DFT results

* tantalum tungsten sulfide (Ta2WS6) (Cm, no. 8), sheet, 1L nanosheet: vdW-DF-cx vacuum work function 6.1 eV
* ordered Sc0.5Ga0.5N (R-3m, no. 166), N(Ga)^0, 28-atom supercell, elemental reference states: PBEsol E_form 5.2 eV